Calculated properties

At the r²SCAN level, Ba2In2O5 in Ima2 (+2% biaxial strain in the (001) plane) (remark: doubtful) shows a static permittivity of 15.6.
At the SOGGA11 level, MgCu2SiS2Se2 in Fmm2 (remark: doubtful) shows a mean electronic relative permittivity of 7.881 and a long-wavelength refractive index (mean over directions) of 2.807.
According to HSE06, BaSr3O4 in Pm-3m (-1% (001) biaxial strain) has a lowest optical phonon at the zone centre (negative if imaginary) of 76.34 cm⁻¹.
At the PBEsol level, CuHg2GaTe4 in I-4 shows a computed band gap of 0.00 eV.
According to HSE06, CsCl-type iron monosilicide (+1% (111) biaxial strain) has a lowest optical phonon at the zone centre (negative if imaginary) of 300.4 cm⁻¹.
At the r2SCAN-L level, Cr2MoFe in Fm-3m (remark: not the ground state) shows a net moment of 0.54 μB per atom.
At the SCAN+rVV10 level, Ag2GaSn in P4/mmm shows a volume of 19.0 Å³ per atom.
At the HSE06 level, Rb3LaCl6 in R-3 shows a lowest optical phonon at the zone centre (negative if imaginary) of 50.44 cm⁻¹.
At the optPBE-vdW level, TaMnFeSn in F-43m (remark: doubtful: the gap is so narrow that the bands may be inverted) shows a hole mass (harmonic mean over directions) of 0.396 m_e.
At the LDA level, Sn5GeSi3C3 in Cm shows a volume of 19.5 Å³ per atom.
At the PBEsol level, CdHg3STe3 in Amm2 shows a shear modulus (Hill average) of 13.60 GPa, a Young's modulus (Hill average) of 37.05 GPa, a Poisson's ratio (Hill average) of 0.362, a longitudinal speed of sound in a polycrystal of 2.928 km/s, a transverse speed of sound in a polycrystal of 1.362 km/s and an elastic Debye temperature of 143.9 K.
According to r2SCAN+D3(BJ), HfTiGe2C4 in P3m1 has a lowest optical phonon at the zone centre (negative if imaginary) of 52.54 cm⁻¹, a mean electronic relative permittivity of 11.31 and a long-wavelength refractive index (mean over directions) of 3.362.
At the HSE06 level, YPd2Al in P63/mmc (at 9 GPa) shows a lowest optical phonon at the zone centre (negative if imaginary) of 82.91 cm⁻¹.
According to PBEsol, NaCaLaBr6 in P3 ((11-20) plane strained biaxially by -2.25%, remaining dimensions unchanged) has a lowest optical phonon at the zone centre (negative if imaginary) of 43.92 cm⁻¹, a mean electronic relative permittivity of 4.414 and a long-wavelength refractive index (mean over directions) of 2.101.
At the PBEsol level, indium(III) phosphate in I41/amd shows an elastic constant C33 of 396.6 GPa, an elastic constant C44 of 67.78 GPa, a Poisson's ratio (Hill average) of 0.320, a longitudinal speed of sound in a polycrystal of 6.604 km/s, a transverse speed of sound in a polycrystal of 3.398 km/s and an elastic Debye temperature of 508.3 K.
At the HSE06+BSE level, t-hafnium dioxide (-3.6% (001) biaxial strain) shows a refractive index at 589 nm with excitons of 2.247. Experiment gives unstrained HfO2 (phase not stated) a refractive index of 2.08 (at 600 nm, 298 K).
At the HSE06 level, InAl4N2As3 in I-4m2 shows an energy of formation of -0.49 eV per atom.
At the SG4 level, RbYTe2 in P-3m1 shows a lowest optical phonon at the zone centre (negative if imaginary) of 57.13 cm⁻¹, a mean electronic relative permittivity of 6.773 and a long-wavelength refractive index (mean over directions) of 2.602.
According to LDA, LaAlSn in P-6m2 has a density of states within about 0.2 eV of the Fermi level of 0.205 states/eV per atom.
At the HSE06 level, K2CaCl4 in C2/m (remark: doubtful) shows a hole mass (harmonic mean over directions) of 1.975 m_e.
At the TPSS level, TiTaWAg in P4mm shows a computed band gap of 0.00 eV.
At the r²SCAN level, Y3Tl3S3TeSe2 in Cm shows an energy of formation of -1.62 eV per atom.
At the PBEsol level, Fr2MnI5Cl in I4mm shows a net moment of 0.34 μB per atom.
According to PBEsol, Ag2RhCu in P4mm (in the unit cell of Ir2RhCu) has a computed band gap of 0.00 eV.